DFT results

CuCdHgAs₂O₈ (P1, No. 1)
functional: HSE06
mean interatomic distance between mercury and its 5 nearest neighbouring atoms: 2.328 Å